First-principles data

CaPt4Ga2 [I4/mmm] was studied in DFT (r2SCAN), where its magnetic moment equals 0.00 Bohr magnetons per atom. Ti₅NbC₃ [C2/m] was studied in DFT (r2SCAN), where its magnetic moment equals 0.00 Bohr magnetons per atom. Within DFT (r2SCAN), TaB [Cmcm] is found to have a magnetic moment of 0.00 Bohr magnetons per atom. GdIr2Si2 [P4/nmm] was studied in DFT (r2SCAN), where its magnetic moment equals 0.00 Bohr magnetons per atom. Zr4N3 [C2/m] was studied in DFT (r2SCAN), where its magnetic moment equals 0.00 Bohr magnetons per atom. Within DFT (r2SCAN), MoAlGe [P3₂12] is found to have a magnetic moment of 0.00 Bohr magnetons per atom. LuFe₄Ge₂ [Pnnm] was studied in DFT (r2SCAN), where its magnetic moment equals 1.37 Bohr magnetons per atom. Y₂CuAl₃ [Cm] was studied in DFT (r2SCAN), where its magnetic moment equals 0.09 Bohr magnetons per atom. Mg₂AsN₃ [Cmc2₁] was studied in DFT (r2SCAN), where its magnetic moment equals 0.00 Bohr magnetons per atom. La₄Al₆O₁₅ [C2/c] was studied in DFT (r2SCAN), where its magnetic moment equals 0.00 Bohr magnetons per atom. Within DFT (r2SCAN), Mn₃Co₄Ge [I4/mmm] is found to have a magnetic moment of 1.63 Bohr magnetons per atom. Lu2MoO6 [C2/c] was studied in DFT (r2SCAN), where its magnetic moment equals 0.00 Bohr magnetons per atom. Within DFT (r2SCAN), Mn2Fe3Al4 [P-3m1] is found to have a magnetic moment of 1.49 Bohr magnetons per atom. NaCa₄B₃N₆ [Im3̄m] was studied in DFT (r2SCAN), where its magnetic moment equals 0.00 Bohr magnetons per atom. CaC₂S₂O₆F₆ [R3̄] was studied in r2SCAN+rVV10, where its magnetic moment equals 0.00 Bohr magnetons per atom. ZnAs [Pbca] was studied in DFT (r2SCAN), where its magnetic moment equals 0.00 Bohr magnetons per atom. Within DFT (r2SCAN), MgGa2GeO6 [P21/c] is found to have a magnetic moment of 0.00 Bohr magnetons per atom. Within DFT (r2SCAN), HfTiN₂ [R3̄m] is found to have a magnetic moment of 0.00 Bohr magnetons per atom. Within DFT-PBEsol, NaCl-type LaTe is found to have a magnetic moment of 0.00 Bohr magnetons per atom. Within r2SCAN+rVV10, Cd₂Ge₂As₃P [C2] is found to have a magnetic moment of 0.00 Bohr magnetons per atom. Within DFT (r2SCAN), RbY(SeO₃)₂ [Pnma] is found to have a magnetic moment of 0.00 Bohr magnetons per atom. Sc3Ga4 [Immm] was studied in DFT-PBEsol, where its magnetic moment equals 0.00 Bohr magnetons per atom. LaMoN₃ [C2/c] was studied in DFT (r2SCAN), where its magnetic moment equals 0.00 Bohr magnetons per atom. Ti4N [Cmmm] was studied in DFT (r2SCAN), where its magnetic moment equals 0.00 Bohr magnetons per atom. LuNi₂B₂C [I4/mmm] was studied in DFT (r2SCAN), where its magnetic moment equals 0.00 Bohr magnetons per atom. Gd₂ZnTiO₆ [P2₁/c] was studied in DFT (r2SCAN), where its magnetic moment equals 0.00 Bohr magnetons per atom. Within DFT (r2SCAN), MnPtAl [P6₃/mmc] is found to have a magnetic moment of 1.34 Bohr magnetons per atom. Within r2SCAN+rVV10, ZnH₄C₄O₄ [C2/c] is found to have a magnetic moment of 0.00 Bohr magnetons per atom. Mg₃TeO₆ [R3̄] was studied in DFT (r2SCAN), where its magnetic moment equals 0.00 Bohr magnetons per atom. Within DFT (r2SCAN), Ca₃AlAs₃ [Pnma] is found to have a magnetic moment of 0.00 Bohr magnetons per atom. Within DFT (r2SCAN), SrCd₄Sn₂ [P4₂/mnm] is found to have a magnetic moment of 0.00 Bohr magnetons per atom. Ti₄Pd [I4/mmm] was studied in DFT (r2SCAN), where its magnetic moment equals 0.00 Bohr magnetons per atom.